We ran r²SCAN on CaLaZn [I4mm] and found that its hydrostatic bulk modulus is 29.8 GPa.
When Sr4SnRuO8 [P4/mmm] is calculated with r²SCAN, the hydrostatic bulk modulus is 133 GPa.
We ran r2SCAN+rVV10 on ordered ZnSnSb$_{0.5}$P$_{1.5}$ [C2] and found that its hydrostatic bulk modulus is 67.9 GPa.
When AgS$_2$ [Cc] is calculated with r²SCAN, the hydrostatic bulk modulus is 31.5 GPa.
We ran r2SCAN+rVV10 on In$_5$Se$_8$ [F-43m] and found that its hydrostatic bulk modulus is 45.8 GPa.
When Y$_9$Al$_3$N$_2$ [P-3m1] is calculated with r²SCAN, the hydrostatic bulk modulus is 69.7 GPa.
When Y$_4$CuSe$_3$ [Cmmm] is calculated with r²SCAN, the hydrostatic bulk modulus is 73.2 GPa.
We ran r²SCAN on Sc2InIrO8 [Cmmm] and found that its hydrostatic bulk modulus is 176 GPa.
When AuInS2 [R-3m] is calculated with r²SCAN, the hydrostatic bulk modulus is 58.8 GPa.
When Ba3(PSe4)(PO4) [P-1] is calculated with r²SCAN, the hydrostatic bulk modulus is 34.8 GPa.
We ran r²SCAN on AcCuOS [P4/nmm] and found that its hydrostatic bulk modulus is 83.8 GPa.
When SrCaTiNbO$_6$ [F-43m] is calculated with r2SCAN+U, the hydrostatic bulk modulus is 186 GPa.